Q: What does r2SCAN with hybrid band edges give for the 4H-SiC–amorphous Ba₀.₇Al₀.₃O₁.₁₅ interface (remark: a learned potential made the glass)?
A: The valence band offset (semiconductor relative to the insulator) is 1.42 eV.